Calculated properties

At the r²SCAN+rVV10 with HSE06 band edges level, Tb replacing Tl (Tb$_\text{Tl}$) in rubidium thallium iodide Rb$_{3}$Tl$_{2}$I$_{5}$ (C2/m, monoclinic) (remark: further charges may be stable) shows a unpaired electrons outside 4f shells (charge +2) of 0.00 and a unpaired electrons outside 4f shells (charge +1) of 1.